DFT results

With WC, we obtain for IrGe(010) surface (Pnma) (5.3 Å thick layer) (remark: doubtful: it includes the strain energy of another functional's geometry) a specific surface energy of 1.93 J m⁻².

Calculations on wurtzite mercury sulfide(10-10) surface (11.0 Å thick layer) with DFT-PBE yield a specific surface energy of 0.14 J m⁻².

With DFT-PBE, we obtain for MoMn(010) surface (Cmmm) (8.5 Å thick layer) (remark: doubtful: it includes the strain energy of another functional's geometry) a specific surface energy of 2.68 J m⁻².

With DFT-r2SCAN, we obtain for rutile vanadium dioxide(001) surface (5.6 Å thick layer) (remark: doubtful: it includes the strain energy of another functional's geometry) a specific surface energy of 1.26 J m⁻².